At the MS1 level, ordered FeGa₀.₂₅Al₀.₇₅ in Pmmm (remark: doubtful: the cells may be in different spin or electronic states, so their differences needn't come from the stated change) shows a magnetic moment of 0.35 μ_B/atom.

According to DFT (r2SCAN), a (100)-oriented surface of GdSr₂O₄ in Pbam (6.1 Å film) has a magnetic moment of 0.86 μ_B/atom.

According to hybrid DFT (HSE06), Cu₃ZnMnZr in R3m has a magnetic moment of 0.66 μ_B/atom.

According to DFT-PBEsol, a (100)-oriented surface of Au₃Ni₄ in I4/mmm (5.5 Å film) has a magnetic moment of 0.39 μ_B/atom.